Calculations on one magnesium atom on an unsupported 1H-WSe₂ monolayer with a pair of selenium vacancies stacked directly above one another in the two faces with HSE06+rVV10 on r2SCAN+rVV10 geometries (remark: not checked against measurements) yield a through-sheet diffusion barrier from where the atom lands of 2.46 eV.